When B2 YAu [Pm-3m] is calculated with r2SCAN meta-GGA, the high-energy cut-off of the phonon spectrum is 22 meV. When PdRhSe4 [P2/m] is calculated with r2SCAN meta-GGA, the high-energy cut-off of the phonon spectrum is 30 meV. When L11 PtCu [R-3m] is calculated with PBEsol + SOC, the high-energy cut-off of the phonon spectrum is 31 meV. We ran PBEsol + SOC on Li2IrIn [F-43m] and found that its high-energy cut-off of the phonon spectrum is 51 meV. We ran r2SCAN meta-GGA on CaCu5 [P6/mmm] and found that its high-energy cut-off of the phonon spectrum is 35 meV. We ran r2SCAN meta-GGA on TiTe2 [R-3m] and found that its high-energy cut-off of the phonon spectrum is 34 meV. When Er6Cu16Al7 [Fm-3m] is calculated with r2SCAN meta-GGA, the high-energy cut-off of the phonon spectrum is 42 meV. We ran r2SCAN meta-GGA on Ti4ON3 [Pm-3m] and found that its high-energy cut-off of the phonon spectrum is 73 meV.